Computed values

| Compound | Space group | Theory | Maximum on-site magnetic moment [μ_B] | Magnetisation μ0M [T] | Energy by which FM order is favored over the best competing order [meV per magnetic atom] | experimental value |
|---|---|---|---|---|---|---|
| FFeO | #31 | HSE06 | 3.90 | 0.00 | -218 | FFeO (P42/mnm): ordered moment 4.8 μB (for Fe, 4.2 K) |
| Cl₆NiTl₂V | #225 | r²SCAN+rVV10 | 2.50 | 0.25 | 15 | - |